[r2SCAN+rVV10] IrBa₂ (C2/m): basal spacing of the crystal = 7.56 Å, shortest interlayer contact distance d_min = 4.79 Å